1. NiS3O9 [Cc, #9]: r²SCAN+U total magnetic moment per atom 0.00 μ_B/atom
2. In3VO6 [R-3, #148]: r²SCAN+U (remark: the magnetic order is undecided) total magnetic moment per atom 0.20 μ_B/atom
3. Cu2TcBr6 [P21/c, #14]: DFT (r2SCAN) total magnetic moment per atom 0.00 μ_B/atom
4. YCo2Ga3 [Cmcm, #63]: DFT (r2SCAN) total magnetic moment per atom 0.00 μ_B/atom
5. Ca3Ga4 [Immm, #71]: DFT (r2SCAN) total magnetic moment per atom 0.00 μ_B/atom
6. CdGaSbS [Pmn21]: r²SCAN+rVV10 total magnetic moment per atom 0.00 μ_B/atom
7. Zr2TiRh3 [Immm, #71]: DFT (r2SCAN) total magnetic moment per atom 0.00 μ_B/atom
8. Na3MoN3 [Cc]: DFT (r2SCAN) total magnetic moment per atom 0.00 μ_B/atom
9. Cs2Bi2O5 [Imma, #74]: hybrid DFT (HSE06) total magnetic moment per atom 0.00 μ_B/atom
10. Ti2Sn3 [P4/m, #83]: DFT-PBEsol total magnetic moment per atom 0.00 μ_B/atom
11. Ca2Pt3Si5 [Ibam, #72]: DFT (r2SCAN) total magnetic moment per atom 0.00 μ_B/atom
12. LS2 (Li2Si2O5) [Pbcn, #60]: hybrid DFT (HSE06) total magnetic moment per atom 0.00 μ_B/atom
13. lithium manganese(II) phosphate (LiMnPO4) [Pnma, #62]: r²SCAN+U total magnetic moment per atom 0.00 μ_B/atom
14. Sb3SiSe6 [R3, #146]: DFT (r2SCAN) total magnetic moment per atom 0.00 μ_B/atom
15. Fe4GaAl3 [I4/mmm, #139]: DFT (r2SCAN) total magnetic moment per atom 0.00 μ_B/atom
16. CoAl5 [I4/mcm, #140]: DFT (r2SCAN) total magnetic moment per atom 0.00 μ_B/atom